Simulation summary

At the HSE06 level, Mn5Ta in #189 shows a net spin moment of 3.00 μ_B/atom.
According to LDA, MgPd2Si2Sr in #164 (remark: doubtful: it includes the strain energy of another functional's geometry) has an enthalpy of formation of -0.71 eV atom⁻¹.
According to PBEsol, BaLaO6SrTa in #8 has an enthalpy of formation of -3.20 eV atom⁻¹.
At the HSE06 level, wurtzite-stannite Cu2MgSe4Si (-1% uniaxial deformation along [010]) shows a longest Se bond length in the first coordination shell of 2.612 Å.
According to PBEsol+DMFT, Ba2Nb3O8 in C2/m has a largest local d moment surviving at long times in the paramagnet of 0.307 Bohr magnetons, a highest instantaneous on-site magnetic moment of the d electrons of 1.464 Bohr magnetons and a quasiparticle mass renormalisation of 1.390.
At the PBEsol+SOC level, americium antimonide in #166 shows a net spin moment of 0.00 μ_B/atom.
According to WC, In3Ru in #136 (+3% biaxial strain parallel to (110)) (remark: doubtful: the gap is so narrow that the bands may be crossed or inverted) has a computed VBM–CBM gap of 0.09 eV.
At the r2SCAN+rVV10 level, Cd3MgS2Se2 in #166 (remark: doubtful: it includes the strain energy of another functional's geometry) shows an enthalpy of formation of -0.94 eV atom⁻¹.
According to SevenNet-l3i5 (machine-learned potential), ZnSnO3 in R32 has an average volume per atom of 11.9 Å3/atom.
At the PBEsol level, HfO8Sn3 in #65 (-2.25% biaxial (100) strain at constant perpendicular cell length) shows an E_strain of 23.53 meV per atom and a mean in-plane normal stress in the tension-positive convention of -13.95 GPa.
According to N12, Co4PdSc5 in #123 (-3% biaxial strain parallel to (001)) has a mean density of states in a window of roughly ±0.2 eV centred on E_F of 0.411 states/eV per atom and a mean in-plane normal stress in the tension-positive convention of -6.907 GPa.
At the LDA level, YInF6 in R-3 (remark: doubtful: it relaxed to a cell whose proportions differ from the given one's by over 8%) shows a Debye temperature Θ_D from the average sound velocity of 268.6 K.
At the evGW@r2SCAN level, ordered Ba0.5Sr0.5O2 in #12 (at 16 GPa) shows a computed minimum vertical band gap of 5.125 eV and a median photon energy of the optical transitions of 13.37 eV.
At the MACE-MPA-0 (machine-learned potential) level, Cu6NbTe8V in #115 shows a lowest zone-center optical phonon frequency (negative if imaginary) of 40.84 cm^-1.
At the SevenNet-0 (machine-learned potential) level, α-silver gallium oxide shows an enthalpy of formation of -1.26 eV atom⁻¹.
According to PET-OMat-S (machine-learned potential), BCaNPd in #129 has an enthalpy of formation of -0.97 eV atom⁻¹.